Simulation summary

Task: estimate the HSE06, with r2SCAN's spin-orbit correction result for half-Heusler ScRhTe.
Answer: calculated band gap Eg in the photovoltaic cell 0.99 eV

Q: What does HSE06, with r2SCAN's spin-orbit correction give for Ag2BeSnTe4 (I-4)?
A: The calculated band gap Eg in the photovoltaic cell is 0.93 eV.